{"formula": "Ba3Ga2Al3", "sg": "P63/mmc", "xc": "r2SCAN+rVV10", "ρ_calc [g/cm3]": 4.73, "E_hull (compound itself excluded from the hull) [meV atom⁻¹]": -13, "cohesive energy [eV atom⁻¹]": 3.44, "electronic density of states at the Fermi level N(EF) [per eV per atom]": 0.44}
{"formula": "LiCu2VSe4", "sg": "P-42m", "xc": "r2SCAN", "ρ_calc [g/cm3]": 4.36, "E_hull (compound itself excluded from the hull) [meV atom⁻¹]": 3, "cohesive energy [eV atom⁻¹]": 3.78}
{"formula": "RbScSe2", "sg": "R-3m", "xc": "r2SCAN+rVV10", "ρ_calc [g/cm3]": 4.42, "E_hull (compound itself excluded from the hull) [meV atom⁻¹]": -80, "cohesive energy [eV atom⁻¹]": 4.48}
{"formula": "Sr2As", "sg": "I4/mmm", "xc": "r2SCAN+rVV10", "ρ_calc [g/cm3]": 4.29, "E_hull (compound itself excluded from the hull) [meV atom⁻¹]": 87, "cohesive energy [eV atom⁻¹]": 3.38, "electronic density of states at the Fermi level N(EF) [per eV per atom]": 0.25}
{"formula": "rock salt tin monophosphide", "xc": "PBEsol", "ρ_calc [g/cm3]": 5.93, "electronic density of states at the Fermi level N(EF) [per eV per atom]": 0.31, "observed": "density 5.86 g/cm³ (NaCl type, high-pressure phase quenched to ambient, powder X-ray diffraction)"}
{"formula": "Li2HgO2", "sg": "I4/mmm", "xc": "r2SCAN", "ρ_calc [g/cm3]": 5.86, "E_hull (compound itself excluded from the hull) [meV atom⁻¹]": -128, "cohesive energy [eV atom⁻¹]": 3.34}
{"formula": "clausthalite (lead(II) selenide)", "xc": "r2SCAN+rVV10", "ρ_calc [g/cm3]": 8.21, "E_hull (compound itself excluded from the hull) [meV atom⁻¹]": -357, "cohesive energy [eV atom⁻¹]": 3.57, "observed": "density 8.15 g/cm³ (300 K), cohesive energy 523 kJ/mol (heats of formation)"}
{"formula": "YSe (yttrium monoselenide)", "sg": "P-6m2", "xc": "r2SCAN", "ρ_calc [g/cm3]": 5.67, "cohesive energy [eV atom⁻¹]": 5.29, "electronic density of states at the Fermi level N(EF) [per eV per atom]": 0.249}
{"formula": "KCuP", "sg": "P63/mmc", "xc": "r2SCAN+rVV10", "ρ_calc [g/cm3]": 3.33, "E_hull (compound itself excluded from the hull) [meV atom⁻¹]": 93, "cohesive energy [eV atom⁻¹]": 3.18, "electronic density of states at the Fermi level N(EF) [per eV per atom]": 0.65}
{"formula": "RbTaMoO6", "sg": "Cc", "xc": "r2SCAN", "ρ_calc [g/cm3]": 5.33, "E_hull (compound itself excluded from the hull) [meV atom⁻¹]": -10, "cohesive energy [eV atom⁻¹]": 6.08}
{"formula": "PdCu3H", "sg": "Pm-3m", "xc": "r2SCAN", "ρ_calc [g/cm3]": 9.55, "E_hull (compound itself excluded from the hull) [meV atom⁻¹]": 110, "cohesive energy [eV atom⁻¹]": 3.60, "electronic density of states at the Fermi level N(EF) [per eV per atom]": 0.28}
{"formula": "WOBr3 (tungsten oxytribromide)", "sg": "P-1", "xc": "r2SCAN+rVV10", "ρ_calc [g/cm3]": 5.86, "cohesive energy [eV atom⁻¹]": 4.22, "observed": "WOBr3 (phase not stated): density 5.87 g/cm³"}
{"formula": "Yb3InN", "sg": "Pm-3m", "xc": "r2SCAN", "ρ_calc [g/cm3]": 9.75, "E_hull (compound itself excluded from the hull) [meV atom⁻¹]": -15, "cohesive energy [eV atom⁻¹]": 3.65, "electronic density of states at the Fermi level N(EF) [per eV per atom]": 3.11}
{"formula": "NbSeS2", "sg": "P-1", "xc": "r2SCAN+rVV10", "ρ_calc [g/cm3]": 4.77, "E_hull (compound itself excluded from the hull) [meV atom⁻¹]": 74, "cohesive energy [eV atom⁻¹]": 4.75}
{"formula": "Sr3Pd3CdAs4", "sg": "Pmmm", "xc": "r2SCAN", "ρ_calc [g/cm3]": 6.71, "E_hull (compound itself excluded from the hull) [meV atom⁻¹]": 47, "cohesive energy [eV atom⁻¹]": 3.67, "electronic density of states at the Fermi level N(EF) [per eV per atom]": 0.38}
{"formula": "NaW2O6", "sg": "P4/m", "xc": "r2SCAN", "ρ_calc [g/cm3]": 7.07, "E_hull (compound itself excluded from the hull) [meV atom⁻¹]": 22, "cohesive energy [eV atom⁻¹]": 6.10, "electronic density of states at the Fermi level N(EF) [per eV per atom]": 0.19}